Computed values

Task: estimate the r2SCAN ΔSCF on r2SCAN+rVV10 geometries result for a surface W atom (bonded to H and 10 W, and to Si of the adsorbate; 0.1 Å above the adsorbate-free surface's top heavy atom; one of 6 alike) beside reacted trisilylamine (split into H8NSi3 (on W) and H (on W)) on bare W(110) (coverage 0.88 per nm²) (remark: its lab check passed, but had no case like this; other products may be lower).
Answer: core-level W 4f7/2 binding energy (from the Fermi level, calibrated to one measured line) 31.10 eV, core-level W 4f7/2 binding-energy shift (relative to the substrate's own line) -0.29 eV, initial-state part of the W 4f7/2 shift (relative to the substrate's own line) -0.24 eV and final-state (screening) part of the W 4f7/2 shift (relative to the substrate's own line) -0.05 eV